DFT results

Calculations on gaseous RhI(CO)2 with ωB97X-D3(BJ) yield a μ of 3.03 D. Calculations on w-Al0.67Sc0.33N:B with B at 16.7% of cation sites ((0001)-oriented film at +1% biaxial strain, single Al24Sc16B8N48 special quasirandom structure) with DFT (LDA) (remark: not checked against measurements) yield an ε11^S (static, ⊥ c) of 11.70 and a static k value along c at fixed strain of 19.05. With harmonic transition-state theory on r2SCAN+rVV10//rev-vdW-DF2, we obtain for the surface reaction hfac(ads) + CH3OH(ads) → Hhfac(ads) + CH3O(ads) on Rh(111) (Hhfac: hexafluoroacetylacetone (enol), hfac: hexafluoroacetylacetonate) (remark: the same calculation in rev-vdW-DF2 missed its lab check on barriers; no saddle was found on the path; the slab's lower magnetic state isn't used) a log10 of the reverse rate constant in s⁻¹ at 300 °C, per site at unit coverages of 11.3. Calculations on an O atom (bonded to 3 Ga at 1.81 to 1.92 Å) in amorphous-phase Ga2O3 (sample 4, generated by quenching, no defect introduced) with DFT (r2SCAN) (remark: such values missed their lab check; a learned potential made the glass) yield a C_Q(¹⁷O) of 6.00 MHz and a quadrupolar asymmetry parameter ηQ of 0.41. Calculations on the aqueous conversion of [Ni(C2H6NO)(H2O)4]⁺ (octahedral, triplet, ligand bound by 1 alcohol O and 1 amine N) to [Ni(C2H7NO)(OH)(H2O)4]⁺ (octahedral, triplet, ligand bound by 1 amine N, protonated at alcohol O) (balanced by liquid water; ligand, in any protonation state: ethanolamine) with ωB97M-V/SMD//B3LYP-D4 with no outer waters (remark: not checked against measurements) yield a change in standard Gibbs free energy at 25 °C of 5.0 kJ mol⁻¹. Calculations on a free-standing (11-20) film of 10 cation layers cut from wurtzite (P63mc) AlN (bare) with r2SCAN on r2SCAN+rVV10 geometries (remark: not checked against measurements) yield a surface energy γ (mean of both faces) of 2.54 J/m^2, an E − E_bulk(wurtzite, P63mc) of 423.7 meV per cation and an abs. face-to-face vacuum-level offset of 0.00 eV. Calculations on the gas-phase reaction Ru(cyclo[CHCHCHCHN])(EtCp) + Si(OH)(OSiH3)3 → Ru(EtCp)(OH) + Si(OSiH3)3(cyclo[NCHCHCHCH]) (second reactant: a molecular model of a lone silanol; surface modeled: silica) with ωB97M-V//ωB97X-D3(BJ) (remark: not checked against measurements; the saddle lies below the separated products) yield a ΔH‡(298 K) relative to separated reactants on the singlet surface of 59.9 kJ mol⁻¹. Calculations on butylphosphonic acid adsorbed on amorphous WO3 with 4.1 OH per nm² (a model of tungsten's native oxide) (1.46 nm² cell) with transition-state theory on rev-vdW-DF2//r2SCAN+rVV10 (remark: not checked against measurements; one patch of a glass that a learned potential made) yield an activation energy of non-dissociative desorption at 250 °C (Arrhenius) of 1.57 eV, a decadic logarithm of the molecular desorption rate constant in s⁻¹ at 150 °C of 1.2, a decadic logarithm of the molecular desorption rate constant in s⁻¹ at 250 °C of 4.8, a decadic logarithm of the molecular desorption rate constant in s⁻¹ at 350 °C of 7.2 and a decadic logarithm of the molecular desorption rate constant in s⁻¹ at 450 °C of 8.9.